First-principles data

Compound, Method, Mean density of states in a window of roughly ±0.2 eV centred on E_F [states/eV per atom], Mean Fermi speed [10⁵ m/s]
bcc Bi, DFT (PBEsol), 0.640, 13.82